Calculated properties

Cu5ZnAl2 [P4/mmm]
functional: r²SCAN
interband part of Im ε(ω) at a photon energy of 3 eV: 16
interband part of Im ε(ω) at a photon energy of 5 eV: 6.1

Tb4IrIn [F-43m]
functional: r²SCAN
per-atom electron population of the occupied Tb(5d) states: 2.1
occupied Tb 5d band centre relative to EF: -1.73 eV
per-atom electron population of the occupied Ir(5d) states: 8.1
occupied Ir 5d band centre relative to EF: -2.80 eV
per-atom electron population of the occupied In(5s) states: 1.1
occupied In 5s band centre relative to EF: -5.75 eV

La4Co3RuO12 [P-1]
functional: r2SCAN+U
E_form: -2.60 eV/atom

MgAlC [R-3m]
functional: r2SCAN+rVV10
modulus of rigidity: 47.0 GPa
Young's modulus (Y): 122 GPa
Poisson's ratio: 0.30
crystal density: 2.57 g/cm³
inverse volume compressibility: 98.3 GPa
AU: 5.3

Ba8Ru3N8 [C2/m]
functional: HSE06
max abs(m) in Ru atomic spheres: 0.66 μB
max abs(m) in N atomic spheres: 0.18 μB

RbNiIO6 [P312]
functional: r²SCAN
atomic volume: 15.3 A^3/atom

MnO2 [P63mc]
functional: HSE06
calculated Eg^dir: 3.46 eV
expt.: MnO2 (β, P42/mnm): band gap 0.26 eV

Sc3Ir2Zn3 [P-62m]
functional: r²SCAN
unscreened plasma energy of the conduction electrons: 4.28 eV
unscreened plasma energy (minimum over polarisation directions): 4.04 eV
lowest plasmon energy: 13.24 eV
localised surface plasmon Q factor (−ε1/ε2) for 633 nm light: 0.47
solar absorptance of an opaque sample: 35 %
VLT (10 nm film): 28 %

HfTaGe [I4/mmm]
functional: r²SCAN
remark: metallic, and in good metals electrons carry most of the heat
Pugh's ratio B/G: 2.22
longitudinal wave speed cL: 4.52 km s⁻¹
shear wave velocity: 2.39 km s⁻¹
average sound velocity: 2.68 km s⁻¹
TD: 303 K
lower limit of lattice thermal conductivity: 0.75 W/(m·K)

SrCd(SeO3)2 [P21/c]
functional: r²SCAN
Pugh's ratio B/G: 2.04
longitudinal wave speed cL: 3.51 km s⁻¹
shear wave velocity: 1.91 km s⁻¹
average sound velocity: 2.13 km s⁻¹
TD: 250 K
lower limit of lattice thermal conductivity: 0.63 W/(m·K)

ZrTi5Mn4 [P4/mmm]
functional: r²SCAN
reflectivity for light of wavelength 450 nm: 50 %
reflectivity for light of wavelength 550 nm: 50 %
reflectivity for light of wavelength 633 nm: 53 %
reflectivity for light of wavelength 650 nm: 54 %

Mn3Fe2SiC [Cmcm]
functional: r²SCAN
Vzz(Si): -2.64 ×10²¹ V/m²
(Vxx − Vyy)/Vzz at the Si site: 0.76
Vzz(C): -0.77 ×10²¹ V/m²
(Vxx − Vyy)/Vzz at the C site: 0.82

Sr7Pt3 [Pnma]
functional: r²SCAN
electronic DOS at the Fermi energy: 0.48 per eV per atom

SrAg4Al6 [P-6m2]
functional: r²SCAN
modulus of rigidity: 30.8 GPa
Young's modulus (Y): 82.0 GPa
Poisson's ratio: 0.33
crystal density: 5.48 g/cm³
inverse volume compressibility: 81.8 GPa
AU: 0.57

YScPt2 [Amm2]
functional: r²SCAN
nearest-neighbour bond length d(Y–Pt): 2.77 Å
nearest-neighbour bond length d(Sc–Pt): 2.83 Å

WHBr6 [P-1]
functional: r2SCAN+U+rVV10
W spin moment magnitude (with SOC): 0.70 μB

MnIrBr6 [P-31m]
functional: r2SCAN+U+rVV10
CIELAB lightness L*: 46
CIELAB a* (+ red, − green): -5
yellowness (b*): -7
CIE 1976 a,b chroma: 9

RbCdCl3 [Pnma]
functional: r2SCAN+rVV10
mean Bader charge on rubidium atoms: 0.86 e
mean Bader charge on cadmium atoms: 1.21 e
mean Bader charge on chlorine atoms: -0.69 e

weberite-type Na2MgGaF7
functional: r2SCAN+SOC
energy separation of the spin-split valence bands: 0.00 meV
k-linear spin-splitting coefficient of the valence band: 0.00 eV Å
spin-splitting energy ΔE (CB): 0.00 meV
k-linear conduction-band spin-splitting coefficient: 0.00 eV Å

MgCoSn2V3(PO4)6 [P1]
functional: HSE06
max abs(m) in Co atomic spheres: 2.62 μB
max abs(m) in V atomic spheres: 1.53 μB

Y14Ge4O29F5 [P1]
functional: r²SCAN
saturation magnetization: 0.080 T

MgCu4Bi [F-43m]
functional: r²SCAN
Cu–Cu nearest-neighbor distance: 2.51 Å
nearest-neighbour bond length d(Cu–Bi): 2.97 Å
nearest-neighbour bond length d(Mg–Cu): 2.97 Å

Sc3NiAl3Sn2 [P-62m]
functional: r²SCAN
mean Sc Bader volume: 12.2 Å³
mean Ni Bader volume: 26.0 Å³
mean Al Bader volume: 13.1 Å³
mean Sn Bader volume: 34.8 Å³

Tl3NbO4 [Imm2]
functional: r2SCAN shifted to the HSE06 gap
threshold energy for direct absorption of 1 per micrometer: 3.82 eV
calculated absorption onset relative to the band gap: 0.47 eV
threshold energy for direct absorption of 10 per micrometer: 3.92 eV
direct optical absorption coefficient α at λ = 589 nm: 0.00 per μm
theoretical maximum power conversion efficiency of a 0.5 μm thick solar cell from direct absorption: 0.2 %

ZnMnAlS4 [Imma]
functional: HSE06
calculated single-spin-channel band gap: 2.39 eV

TiV6Ga [Amm2]
functional: r²SCAN
plasma frequency: 2.45 eV
square root of the mean-square Fermi velocity: 1.95 ×10⁵ m/s
interconnect figure of merit ρλ: 17.4 ×10⁻¹⁶ Ω m²
plasma frequency along the direction where it is lowest: 2.34 eV
Drude plasma energy (maximum over directions): 2.63 eV
resistivity × MFP along the best axis: 14.3 ×10⁻¹⁶ Ω m²

NiPt9In2 [P4/mmm]
functional: r²SCAN
calculated electronic band gap: 0.00 eV

NpSb [P4/mmm]
functional: r2SCAN+rVV10
mean imaginary dielectric constant ε₂ due to interband transitions at wavelengths of 800 to 2500 nm: 25

CaLaB [Cmcm]
functional: r²SCAN
logarithmic derivative of the magnetic moment with respect to volume: 9.75
inverse volume compressibility: 33.9 GPa

K3SbTe3 [P213]
functional: r2SCAN+rVV10
band gap pressure coefficient: -36.5 meV/GPa
calculated volumetric deformation potential of the energy gap: 0.48 eV
calculated change in the smallest direct energy gap per unit volumetric strain: 0.46 eV
inverse volume compressibility: 13.2 GPa

Cs2SnSb [Pmc21]
functional: r2SCAN+rVV10
energy above the convex hull: 0.0 meV/atom
cohesive energy: 2.53 eV/atom
crystal density: 4.96 g/cm³
formation energy E_f calculated with spin–orbit coupling (SOC): -0.574 eV/atom

SrDyAl3O7 [Cmm2]
functional: r²SCAN
nearest-neighbour bond length d(Al–O): 1.72 Å
nearest-neighbour bond length d(Dy–O): 2.25 Å
nearest-neighbour bond length d(Sr–O): 2.52 Å